DFT results

crystal; space group; functional; result
SrMgF4; Cmc21, #36; DFT-HSE06; calculated smallest direct gap 9.15 eV
Ca(N3)2; Fddd, #70; HSE06 with spin-orbit coupling where it matters, averaged at 300 K, over all directions; HSE06 mean hole effective mass mh* 4.39 m_0